With r2SCAN+rVV10, we obtain for a short-circuited RhAl(001)/Al0.67Sc0.33N(0001)/RhAl(001) capacitor with a wurtzite film and Al-terminated electrodes (8 cation planes thick, ordered alloy with zigzag chains of the rarer cation, CsCl-type RhAl strained to fit the film, abrupt single-domain model, at the interface that the polarization points toward) (remark: not checked against measurements; the electrode is strained by up to 5.3%) a 2D density of Al_film–Al_electrode contact pairs of 4.8 per nm², a d_min(film Al–electrode Al) of 2.74 Å, a mean Al–Al contact length across the film/electrode interface of 2.78 Å, an area-normalised count of contacts from film scandium to electrode aluminum of 4.8 per nm², a shortest contact distance between film Sc and electrode Al atoms of 2.98 Å and a mean interfacial bond length between film Sc and electrode Al of 3.08 Å. Calculations on a freestanding NW (wire axis ∥ [100], D = 0.83 nm) of Rh (No. 225) (15 atoms per repeat) with RPBE on rescaled r2SCAN geometries (remark: functionals differ widely on its moments) yield a largest local magnetic moment on any atom of 0.90 μB, an algebraically smallest magnetic moment on any atom (largest moment defined as positive) of 0.39 μB and a net total of the atom-resolved magnetic moments (15-atom cell) of 10.30 μB. With ωB97X-D3(BJ), we obtain for gaseous SiH2(OEt)2 (name: diethoxysilane) a center-to-ligand Si-H separation of 1.483 Å, a center-to-ligand Si-O separation of 1.641 Å, an angle between two Si–H bonds of 114 degrees, a smallest angle between Si–H and Si–O bonds at the same Si atom of 105 degrees, a largest H–Si–O bond angle of 110 degrees and an angle between two Si–O bonds of 113 degrees. Calculations on interstitial O at the (111) extrinsic stacking fault in Cu (No. 225) with r2SCAN yield a QTAIM charge of O at the energetically most favorable site in the fault of -1.16 e, a nearest-neighbor distance of O at the most stable fault site of 1.955 Å, a net atomic charge of O from Bader analysis, far from the fault of -1.17 e, a distance between O and its closest neighboring atom, far from the fault of 1.963 Å and a relaxation volume Ω_rel in the bulk-like region distant from the fault of 11.6 Å3. With RPBE//rev-vdW-DF2, we obtain for the reaction CH2NC* → CH2* + CN* on Si-terminated NiSi2(111) (remark: not checked against measurements) a Δ_rE for separately adsorbed species of -0.19 eV. With r2SCAN with semicore states, we obtain for an O atom (bonded to 1 In and 3 Zn at 1.93 to 2.22 Å) in amorphous In-Zn oxide (In:Zn = 1:1) (defect-free, quenched sample 3) (remark: such values missed their lab check; a learned potential made the glass) a NQCC C_Q for ¹⁷O of -1.49 MHz. Calculations on the reaction Si-C + HF → Si-F + H-C of one molecule with one Si-C bond in hydrogenated amorphous silicon carbonitride (SiCN:H) with 21% H (modelled as Si46N32C26H28) (mean over 3 typical bonds) with r2SCAN+rVV10 (remark: this method missed its lab check on reaction energies; the glass is a bond-switching model; this glass's gap and easiest reactions may be those of defects; many such bonds gave no path) yield an E(product) − E(empty glass) − E(free molecule) of 0.06 eV. Calculations on the calcium–rubidium neutral-atom pair in isolation (lowest electronic state found, relative to the separate atoms) with scalar-relativistic PBE0 (remark: not checked against measurements) yield a V(r = 3.25 Å) of 0.432 eV, a V(r = 3.5 Å) of 0.118 eV and a V(r = 3.75 Å) of -0.069 eV. With CCSD(T)//ωB97X-D3(BJ), we obtain for the gas-phase ion-pair formation e⁻ + CH2FCF3 → CF3⁻ + CH2F⁺ + e⁻ (parent molecule: 1,1,1,2-tetrafluoroethane) (remark: not checked against measurements) a 0 K thermochemical limit for the reaction of 11.41 eV. With ωB97M-V//ωB97X-D3(BJ), we obtain for gaseous CoCl2(AsH3) (name: (arsine)dichlorocobalt) a ΔE_relax (anion, neutral geometry → anion geometry) of -0.14 eV. Calculations on a surface O atom (bonded to Si, and to Hf of the adsorbate; 0.4 Å below the adsorbate-free surface's top heavy atom) beside the adsorbed product of the step O-Hf(NEtMe)3* + glycol → O-Hf(NEtMe)2(OCH2CH2OH)* + HNEtMe (earlier: Hf(NEtMe)4 binds at O-H and loses NEtMe as HNEtMe) on α-cristobalite SiO2(101) with 4.9 single silanols per nm² (coverage 0.61 per nm²) with r2SCAN on r2SCAN+rVV10 geometries (remark: the product may have lower forms) yield a ground-state partial charge on O from Bader analysis of -1.49 e and a Bader charge on O in the core-hole state, including the charge of the hole of -0.84 e. With DD-RSH-CAM, we obtain for P_N in YAl3N4 (No. 8) (an ordered alloy, on the 2a site with 4 Al neighbours at a mean 2.02 Å) (remark: this charge state isn't settled) a nearest-neighbour P–N distance, charge state +3 of 1.66 Å, a displacement of P from the lattice site in charge state +3 of 0.28 Å, a nearest-neighbour P–N distance, charge state +2 of 1.74 Å, a displacement of P from the lattice site in charge state +2 of 0.19 Å, a nearest-neighbour P–Al distance, charge state 0 of 2.34 Å and a displacement of P from the lattice site in charge state 0 of 0.10 Å. With RPBE on rescaled r2SCAN geometries, we obtain for one oxygen atom introduced into the amorphous W4N structure (mean over cells, without zero-point energy) (remark: not checked against measurements; for H in metallic glasses such barriers are mostly above the measured ones; a learned potential made the glass) an activation energy for permeation per atom relative to triplet O2 gas of -0.17 eV. Calculations on gaseous BCl3(SMe2) (name: trichloro(dimethyl sulfide)boron) with binary-encounter-Bethe (BEB) theory on Hartree-Fock orbitals with an ωB97M-V threshold (remark: not checked against measurements) yield an electron-impact TICS at 100 eV of 19.3 Å², an electron-impact TICS at 200 eV of 14.9 Å², an electron-impact TICS at 500 eV of 8.59 Å² and an electron-impact TICS at 1000 eV of 5.16 Å². With r2SCAN+rVV10 on rescaled rev-vdW-DF2 geometries, we obtain for Ga_Mo defect 2.4 Å beneath the Si-terminated hexagonal MoSi2(10-11) surface (remark: the same calculation in rev-vdW-DF2 missed its lab check on pure metals; metastable, as a structure with a displaced host atom lies lower) a ΔE for host + GaH3(g) → host with Ga in place of one Mo + 3/2 H2(g) + Mo(s) of 1.77 eV and a solute segregation energy (zero at the corresponding site 4.6 Å deep, negative where this site is more stable) of -0.86 eV. Calculations on the reaction Ga* + 3 F* + 3 H2(g) → Ga vacancy + GaH3(g) + 3 HF(g) at a top Ga atom (originally bonded to 3 F and 2 O) on fluorinated β-Ga2O3(010) with 11.6 F/nm² (1.37 nm² cell) with rev-vdW-DF2//r2SCAN+rVV10 (remark: r2SCAN+rVV10 missed its lab check on which materials etch; the surface is metastable, as it has a lower form) yield an energy change of the overall reaction per etched atom of 5.83 eV. With r2SCAN+rVV10, we obtain for one Ne atom in non-crystalline Al2O3 (at one cell's bottleneck, in a ring of 5 Al and 5 O atoms, centred 1.81 Å from the nearest atom of the undisturbed glass, closest contact Ne to O 2.13 Å) (remark: not checked against measurements; a learned potential made the glass; bonds of the glass change) an overall permeation barrier along the optimal minimum-energy path (MEP) through the glass, referenced to the isolated gas species of 2.68 eV, a bottleneck energy of the easiest diffusion path through the glass, relative to the most stable site of 2.30 eV and a ΔE_ZPE for the barrier to permeation of 0.05 eV. Calculations on a Ga atom (bonded to 4 O at 1.84 to 1.88 Å) in amorphous gallium zinc oxide with an atomic Ga:Zn ratio of 2:1 (defect-free, quenched sample 1) with HSE06 on r2SCAN geometries (remark: such values missed their lab check; a learned potential made the glass) yield a C_Q(⁷¹Ga) of -6.1 MHz. Calculations on P_O in MgO (net spin 1 μB at charge +4 and 0 μB at charge +3) with DD-r2SCAN (remark: it has rearranged away from the named sites; one charge is never the lowest (negative U); an unsure charge correction; such values missed their lab check) yield a ΔE_rel at q = +4, initial geometry q = +3 of 1.30 eV, a Huang–Rhys S of the final charge state +4 after a vertical transition at the geometry of charge state +3 of 19, an effective phonon energy at charge +4, +4/+3 configuration coordinate of 60 meV, a ΔE_rel at q = +3, initial geometry q = +4 of 1.37 eV, a Huang–Rhys S of the final charge state +3 after a vertical transition at the geometry of charge state +4 of 20 and an effective phonon energy at charge +3, +4/+3 configuration coordinate of 61 meV. Calculations on the etch step *GaCl2 + HF(g) → *GaCl2-F + H (on 1 N) (HF splitting its H-F bond) on GaN(0001), with three Cl for every four top Ga atoms (1.05 nm² cell) with RPBE//r2SCAN+rVV10 (remark: not checked against measurements; a barrierless path may exist; a higher saddle may lie on the way; other bonds change too; the polar slab has an unscreened field; the product isn't quite the equation's; the saddle covers only a later part of the step; the saddle covers only part of the step) yield a reverse reaction barrier of 0.64 eV. With r2SCAN+rVV10, we obtain for polar orthorhombic HfO2 whose cation sites are 12.5% Al and 6.25% Ge, with 3.12% of the O sites vacant to compensate (stress-free, one quasi-random Hf26Al4Ge2O62 cell) (remark: the polar phase is strongly distorted) a mean static relative permittivity at constant strain of 23.0, a static dielectric constant for E ∥ a (long axis), clamped cell of 20.2, a static dielectric constant along b at fixed strain of 24.7 and an ε_33^S (static, polar axis c) of 24.2. With ωB97X-D3(BJ), we obtain for the first-order saddle point on the gas-phase potential energy surface for C6H5NH2 + Si(OH)(OSiH3)3 → H2O + Si(OSiH3)3(NHC6H5) (singlet path; second reactant: a molecular model of a lone silanol; surface modeled: silica) a bond-breaking H···N distance of 1.27 Å, a breaking-bond H-N MBO of 0.43, a bond-breaking Si···O distance of 2.00 Å, a breaking-bond Si-O MBO of 0.69, a length of the forming H–O bond of 1.23 Å and a MBO(H···O) for the bond being formed of 0.48. Calculations on tetrakis(dimethylamido)hafnium adsorbed on a full inhibitor layer of acetylacetone (enol) (bound by Hacac → C5H7O2* + ½ H2; 2.4 per nm²), less one molecule per cell, on Pt (111), bare (1.67 nm² cell) with transition-state theory on rev-vdW-DF2//r2SCAN+rVV10 (remark: not checked against measurements; with estimated vibrations) yield a k_B T² d ln k_des/dT for molecular desorption at 250 °C of 0.92 eV, a log10 of the rate constant for non-dissociative desorption in s⁻¹ at 150 °C of 8.1, a log10 of the rate constant for non-dissociative desorption in s⁻¹ at 250 °C of 10.2 and a log10 of the rate constant for non-dissociative desorption in s⁻¹ at 350 °C of 11.6. Calculations on the carbon–bismuth neutral-atom pair in isolation (lowest electronic state found, relative to the separate atoms) with scalar-relativistic LDA (remark: not checked against measurements) yield a V(r = 0.5 Å) of 825.0 eV, a V(r = 0.6 Å) of 466.8 eV and a V(r = 0.7 Å) of 273.9 eV.